With DFT-PBEsol, we obtain for a Pt-on-Zn substitution in wurtzite zinc sulfide in P6$_3$mc (1 in 18) a net spin moment of the cell of 2 μB and a largest spin moment on one atom of 0.764 μB.
With optB88-vdW, we obtain for a Te-on-Br substitution in Cs$_2$GeCl$_5$Br in I4mm (1 in 4) a net spin moment of the cell of 1 μB and a largest spin moment on one atom of 0.806 μB.
With DFT-PBEsol, we obtain for As substituting for Sn in antiperovskite Ca3SnO in Pm-3m (1 in 8) (remark: doubtful) a net spin moment of the cell of 0.243 μB and a largest spin moment on one atom of 0.005 μB.
With DFT-PBEsol, we obtain for a Si-on-P substitution in MgCaSrPAs in Cmc2$_1$ (1 in 6) (remark: doubtful: the moment doesn't fit the electron count, so bands are partly filled on this k-mesh) a net spin moment of the cell of 0.789 μB and a largest spin moment on one atom of 0.199 μB.
Calculations on a neutral Cr vacancy in CrLiRbO$_4$ in P31c (42-atom cell) with r²SCAN+rVV10 yield a net spin moment of the cell of 6 μB and a largest spin moment on one atom of 1.435 μB.
Calculations on a neutral O vacancy (site 8 of 10) in CuLi$_6$B$_4$O$_{10}$ in P1 (42-atom cell) with AM05 yield a net spin moment of the cell of 2 μB and a largest spin moment on one atom of 0.575 μB.
With TM, we obtain for a Co-on-Nb substitution in strontium aluminum niobate in Fm-3m (1 in 4) a net spin moment of the cell of 1.998 μB and a largest spin moment on one atom of 1.128 μB.
Calculations on a neutral Br vacancy in PbRb$_4$Br$_6$ in R-3c (44-atom cell) with DFT-r2SCAN yield a net spin moment of the cell of 1 μB and a largest spin moment on one atom of 0.357 μB.